Simulation summary

Measurements on GaSb0.25As0.75 (alloy, F-43m) find a band gap of 1.08 eV (film, 300 K, photoemission). ordered GaSb₀.₂₅As₀.₇₅ in P4̄3m, No. 215 was studied in hybrid DFT (HSE06), where its theoretical smallest direct gap equals 0.813 eV.
Within LDA (VWN), L21 ScPd₂Al is found to have a density of states within about 0.2 eV of the Fermi level of 0.474 states/eV per atom and a mean Fermi velocity of 6.344 10⁵ m/s.
Within DFT (PBEsol), famatinite Cu₃SbS₄ (+1.5% [110]/[001] shear strain) (remark: doubtful) is found to have an electron-phonon coupling constant λ of 0.261 and an electrons' mean free path at 300 K of 6.616 nm.
In₃P₂As in P3m1, No. 156 was studied in DFT (PBE) (remark: doubtful: the gap is so narrow that the bands may be crossed or inverted), where its theoretical band gap equals 0.03 eV.
Within DFT (PBEsol), MoPt in Pmma (+1.5% biaxial strain in the (010) plane) is found to have a density of states within about 0.2 eV of the Fermi level of 0.704 states/eV per atom, a mean Fermi velocity of 3.947 10⁵ m/s, a Drude plasma energy (mean over directions) of 5.124 eV, a resistivity times mean free path, ρλ (mean over directions) of 9.302 10⁻¹⁶ Ω m², an energy relative to the unstrained cell of 13.13 meV/atom and a mean in-plane stress, positive in tension of 9.207 GPa.
TaTiMo₂ in Fm3̄m, No. 225 was studied in EAM (force field), where its volume equals 16.5 Å³ per atom.
In the lab, InP (zincblende, F-43m) shows a thermal conductivity of 0.67 W/(cm K) (300 K, n-type, 7e15 to 2e17 cm-3, macrocrystalline). In the lab, unstrained InP (zincblende, F-43m) shows a thermal conductivity of 0.7 W/(cm K) (300 K). indium(III) phosphide ((111) biaxial strain, ε = -1%) was studied in DFT (PBEsol), where its lowest optical phonon at the zone centre (negative if imaginary) equals 299.1 cm⁻¹, its mean lattice thermal conductivity at 300 K equals 62.55 W/(m K), its lattice thermal conductivity across the c axis at 300 K equals 61.58 W/(m K), its lattice thermal conductivity along the c axis at 300 K equals 64.50 W/(m K) and its mean lattice thermal conductivity at 300 K with a single isotope of each element equals 63.25 W/(m K).
Measurements on Si (diamond, Fd-3m) at ambient pressure find a bulk modulus of 98 GPa. Within DFT (PBEsol), diamond cubic Si in Fd-3m (at 2 GPa) is found to have a bulk modulus of 102 GPa.